Formula, Case, Method, Transition-state interatomic distance of the Sb–As bond made in the reaction [Å], Transition-state interatomic distance of the C–Ga bond made in the reaction [Å], d(Sb–C) at the TS (bond cleaved) [Å], Lower-bound estimate of the transition structure's imaginary frequency [cm-1]
clean β2(2×4)-reconstructed GaAs(001), "reaction Sb(CH3)3(g) → Sb(CH3)2* + CH3* (dissociative adsorption; Sb(CH3)2 goes to the As atom and CH3 to the Ga atom) at a threefold atom at the trench's edge and the dimer atom that it bears (bare Ga and bare As), 2.55 nm² surface cell", r2SCAN+rVV10, 3.05, 2.09, 2.85, 97